{"formula": "spinel ZnY₂Se₄", "case": "Zr_Y, 25% Zr", "xc": "DFT-PBEsol", "unit-cell parameter a [angstrom]": 11.23, "doped-site bond distance d_avg, averaged over the 6 nearest neighbours [angstrom]": 2.716, "change in average atomic volume [%]": -3.074}